First-principles data

Formula	Symmetry	Functional	Maximum local magnetic moment [μB]	Magnetization [T]	Lowest energy among non-FM spin configurations, referenced to FM [meV per magnetic atom]
KCu3O2(AsO4)2	C2/m	r²SCAN	0.62	0.11	4